Computed values

| Compound | Space group | Functional | Remark | Result |
|---|---|---|---|---|
| ordered Ba₀.₂₅Ca₀.₇₅Se | P4/mmm | DFT (LDA) | - | harmonic average of the effective mass of holes over crystal directions 0.358 m₀ |
| Sn₂AuI₇ | P-1 | SG4 | doubtful | harmonic average of the effective mass of holes over crystal directions 0.434 m₀ |
| MgMn2Se2Te | Imm2 | DFT-r2SCAN | not the ground state | harmonic average of the effective mass of holes over crystal directions 0.346 m₀; maximum site-projected spin moment 4.522 Bohr magnetons |
| SrPbMgO₂ICl | Cm | DFT-PBEsol | - | harmonic average of the effective mass of holes over crystal directions 1.006 m₀; polycrystalline shear modulus in the Voigt-Reuss-Hill approximation 16.95 GPa; E_VRH 42.56 GPa; Poisson's ratio (Hill) 0.256; longitudinal sound speed in the polycrystalline material 3.106 km/s |
| Rb4BeP2 | R-3m | TASK | - | harmonic average of the effective mass of holes over crystal directions 2.506 m₀ |
| GaAlPSb | Pmm2 | DFT-r2SCAN | - | harmonic average of the effective mass of holes over crystal directions 0.196 m₀ |
| BeMg3Te4 | I-42m | DFT-r2SCAN | - | harmonic average of the effective mass of holes over crystal directions 0.422 m₀ |
| In₂Ga₂TeSeS₂ | Cm | HSE06+D3(BJ) | - | harmonic average of the effective mass of holes over crystal directions 0.299 m₀; polycrystalline shear modulus in the Voigt-Reuss-Hill approximation 18.86 GPa; E_VRH 47.48 GPa; highest zone-center phonon frequency of the computed cell 336.1 1/cm; formation energy referenced to the Cm phases of Ga₄TeSeS₂ and In₄TeSeS₂ 8.653 meV per atom; Poisson's ratio (Hill) 0.259 |
| Tl₂PbICl₃ | Cm | MVS | doubtful | harmonic average of the effective mass of holes over crystal directions 0.990 m₀ |
| Rb₂PdSeS | C2/m | AM05 | doubtful | harmonic average of the effective mass of holes over crystal directions 1.634 m₀ |
| Li₂InAlSeS₃ | Cm | DFT-r2SCAN | doubtful | harmonic average of the effective mass of holes over crystal directions 1.345 m₀ |
| ordered Na₀.₂₅Li₀.₇₅Cl | Imm2 | DFT-PBEsol | - | harmonic average of the effective mass of holes over crystal directions 1.200 m₀; polycrystalline shear modulus in the Voigt-Reuss-Hill approximation 7.34 GPa; E_VRH 20.07 GPa; highest zone-center phonon frequency of the computed cell 383.9 1/cm; Poisson's ratio (Hill) 0.368; longitudinal sound speed in the polycrystalline material 4.389 km/s |
| Zn₇S₂Se₂Te₃ | R3m | DFT-PBEsol | - | harmonic average of the effective mass of holes over crystal directions 0.237 m₀; polycrystalline shear modulus in the Voigt-Reuss-Hill approximation 27.16 GPa; E_VRH 70.71 GPa; C11 100.9 GPa; C12 39.80 GPa |
| CsScTe₂ | R-3m | DFT (LDA) | - | harmonic average of the effective mass of holes over crystal directions 0.256 m₀ |
| Rb₃SbF₆ | R3 | r²SCAN+D4 | doubtful | harmonic average of the effective mass of holes over crystal directions 8.849 m₀ |
| ordered Sn₀.₅Si₀.₅O₂ | Pnc2 | rMS-RPBEl | doubtful | harmonic average of the effective mass of holes over crystal directions 1.991 m₀ |